Within r2SCAN+rVV10, ULi2Rb2Se4 (C2/m) is found to have a nearest-neighbour bond length d(Li–Se) of 2.54 Å, a nearest-neighbour bond length d(U–Se) of 2.83 Å and a nearest-neighbour bond length d(Rb–Se) of 3.50 Å.

Within r2SCAN+rVV10, In3Sn2GeTe6 (C2/m) is found to have a N_5s(EF) of In in states/(eV·In atom) of 0.40, a N_5p(EF) of In in states/(eV·In atom) of 0.11, a N_5s(EF) of Sn in states/(eV·Sn atom) of 0.094, a N_5p(EF) of Sn in states/(eV·Sn atom) of 0.27, a N_4s(EF) of Ge in states/(eV·Ge atom) of 0.046 and a N_4p(EF) of Ge in states/(eV·Ge atom) of 0.28.

Within r2SCAN, InCu4Ge (F-43m) is found to have a bulk modulus B of 118 GPa.

Within r2SCAN, Au2Pd3Mg4 (C2/m) is found to have an average Bader volume of Mg of 5.6 Å^3, an average Bader volume of Pd of 23.4 Å^3 and an average Bader volume of Au of 27.2 Å^3.

Ir5CoMo2 (Amm2) was studied in r2SCAN, where its average net Bader charge per Mo atom equals 1.15 e, its average net Bader charge per Co atom equals 0.29 e and its average net Bader charge per Ir atom equals -0.52 e.

Within HSE06, HgMnCl6 (R-3m) is found to have a theoretical bandgap energy of 1.86 eV.

Within HSE06, YSc5Sb6 (C2/m) is found to have a theoretical band gap with SOC of 0.00 eV.

Within r2SCAN with spin–orbit coupling, R-Nb2O5 is found to have a VB spin splitting of 0.00 meV, a valence-band spin-splitting constant of 0.00 eV Å, a conduction-band spin splitting of 0.00 meV and a SOC-induced spin-splitting parameter α (conduction band) of 0.00 eV Å.

Zn7Pt4Sr3 (C2/m) was studied in r2SCAN, where its imaginary part of the interband dielectric function at 0.5 eV equals 84, its imaginary part of the interband dielectric function at 0.75 eV equals 48, its imaginary part of the interband dielectric function at 1 eV equals 48, its imaginary part of the interband dielectric function at 1.25 eV equals 33, its imaginary part of the interband dielectric function at 1.5 eV equals 27 and its imaginary part of the interband dielectric function at 2 eV equals 15.

Within r2SCAN, Mo7Ta (Cmmm) is found to have a ΔEf of -0.07 eV atom⁻¹.

Sc3Te2Se2 (C2/m) was studied in r2SCAN+rVV10, where its imaginary part of the interband dielectric function at 0.5 eV equals 8.9, its imaginary part of the interband dielectric function at 0.75 eV equals 4.7, its imaginary part of the interband dielectric function at 1 eV equals 2.0, its imaginary part of the interband dielectric function at 1.25 eV equals 1.4, its imaginary part of the interband dielectric function at 1.5 eV equals 1.2 and its imaginary part of the interband dielectric function at 2 eV equals 4.0.

Within r2SCAN+rVV10, C8H13NO2 (P21) is found to have a ΔEf of -0.29 eV atom⁻¹.

C6H12CaO12S2 (P-1) was studied in r2SCAN+rVV10 shifted to the HSE06 gap, where its direct absorption onset at α = 1 μm⁻¹ equals 5.15 eV, its theoretical absorption onset energy minus bandgap equals 0.04 eV, its direct absorption onset at α = 10 μm⁻¹ equals 5.15 eV, its direct absorption coefficient at 589 nm equals 0.00 per μm and its ideal solar conversion efficiency of a 0.5 micron thick PV cell without phonon-assisted absorption equals 0.0 %.

Ag2AlF5 (Immm) was studied in r2SCAN, where its electron DOS mass mde equals 0.58 m_0, its electron effective density of states (Nc) at 300 K equals 1.1e+19 cm^-3, its splitting between the lowest and second-lowest conduction bands equals 4.72 eV, its hole effective mass mp* equals 6.5 m_0, its valence band DOS mass equals 6.6 m_0 and its effective valence band density of states (300 K) equals 4.2e+20 cm^-3.

AlCuSc3 (Cmcm) was studied in r2SCAN, where its magnetic moment equals 0.30 μ_B/atom.

Within r2SCAN, Mg9Si5 (R-3c) is found to have a distance to the convex hull of 68 meV atom⁻¹, an E_coh per atom of 2.89 eV atom⁻¹ and a calculated density of 2.20 g cm⁻³.

Within r2SCAN+rVV10, CdCeBr6 (C2/m) is found to have an atomic volume of 32.3 Å^3/atom.

Zn3PI2Br (Pm) was studied in HSE06, where its theoretical minimum vertical gap between the valence and conduction bands equals 2.75 eV, its theoretical band gap with SOC equals 2.66 eV and its theoretical minimum vertical band gap in the presence of SOC equals 2.66 eV.

Within r2SCAN with spin–orbit coupling, Na4H2O (Pbam) is found to have a VB spin splitting of 0.00 meV, a valence-band spin-splitting constant of 0.00 eV Å, a conduction-band spin splitting of 0.00 meV and a SOC-induced spin-splitting parameter α (conduction band) of 0.00 eV Å.

Within r2SCAN, Rb2CuFe(CN)6 (I4/mmm) is found to have an average Bader volume of Rb of 32.0 Å^3, an average Bader volume of Cu of 9.0 Å^3, an average Bader volume of Fe of 7.8 Å^3, an average Bader volume of C of 10.6 Å^3 and an average Bader volume of N of 21.0 Å^3.

B2 ZnSc (Pm-3m) was studied in r2SCAN, where its elastic modulus c11 equals 119 GPa, its elastic modulus c12 equals 64.2 GPa and its elastic modulus c44 equals 75.5 GPa.

Within r2SCAN+U, V2CoBaNa2O8 (P-3) is found to have an average net Bader charge per Na atom of 0.89 e, an average net Bader charge per Ba atom of 1.64 e, an average net Bader charge per Co atom of 1.49 e, an average net Bader charge per V atom of 2.23 e and an average net Bader charge per O atom of -1.17 e.

Within r2SCAN, Tl5NpO6 (C2/m) is found to have a theoretical minimum vertical gap between the valence and conduction bands of 0.98 eV and a theoretical band gap with SOC of 0.85 eV.

Within r2SCAN, Mo6VTa5 (Immm) (remark: metallic, and in good metals electrons carry most of the heat) is found to have a B/G of 3.12, a longitudinal sound velocity of 5.11 km/s, a speed of sound (transverse waves) of 2.42 km/s, an average sound velocity of 2.73 km/s, a Debye temperature θD of 320 K and a minimum lattice thermal conductivity κ_min of 0.86 W m⁻¹ K⁻¹.

Within r2SCAN+U shifted to the HSE06 gap, Li3Co3FeO8 (C2/m) is found to have a static refractive index n(0) of 2.34, a clamped-ion dielectric permittivity ε(∞) of 5.47, a n(589 nm) of 2.48, a long-wavelength birefringence of 0.335, a birefringence value (Δn) at λ = 589 nm of 0.409 and a direct absorption onset at α = 1 μm⁻¹ of 2.93 eV.

Within r2SCAN, Sr4Pd2Pt (R-3m) is found to have a R(450 nm) of 50 %, a R(550 nm) of 50 %, a R(633 nm) of 48 % and a R(650 nm) of 46 %.

Within r2SCAN, Zn5Pd2Sr5 (C2/m) is found to have a N_4d(EF) of Sr in states/(eV·Sr atom) of 0.68, a N_4d(EF) of Pd in states/(eV·Pd atom) of 0.11 and a N_3d(EF) of Zn in states/(eV·Zn atom) of 0.005.

Within r2SCAN+rVV10, CaLa2Te3 (Immm) is found to have a 5d orbital population per La atom (occupied states) of 2.2, a 4f orbital population per La atom (occupied states) of 0.2, a La 4f-band center vs. EF (occupied states) of -2.25 eV, a 5s orbital population per Te atom (occupied states) of 1.7, a Te 5s-band center vs. EF (occupied states) of -12.24 eV and a 5p orbital population per Te atom (occupied states) of 4.7.

Within r2SCAN, TaZrP (Pnma) is found to have a L* of 79, an a* value of -1, a yellowness (b*) of 3 and a C* value in CIELAB color space of 3.

Within r2SCAN+rVV10, PtRb2S2 (Immm) is found to have a S quadrupolar coupling magnitude of 18.0 MHz and a maximum sulfur nuclear quadrupole resonance (NQR) frequency of 9.54 MHz.

La2Fe2Co15 (R-3m) was studied in r2SCAN, where its ρλ along the worst axis equals 19.7 ×10⁻¹⁶ Ω m² and its spin polarization P of the electric current equals 74 %.

Within r2SCAN, MgCa2AsP (Cmc21) is found to have an effective mass of holes in the a direction of 1.1 m_0, a hole mass along the b-axis of 1.4 m_0 and a m*h,∥c of 1.5 m_0.